With r2SCAN, we obtain for Si on Ga's site with added H near the interface of Al2O3 on GaN(0001) (6.1 Å into the GaN from its (0001) gallium-face interface with Al₂O₃ (interface 1)) (remark: one site in one model; the passivant doesn't stay bonded at the defect; not checked against measurements) a H binding energy (positive if bound) relative to interstitial H 5.1 Å into GaN, Fermi level at the GaN VBM of -0.32 eV and a H trapping energy relative to the H interstitial 5.1 Å into GaN (positive = bound), EF at the gap center of GaN of -0.32 eV.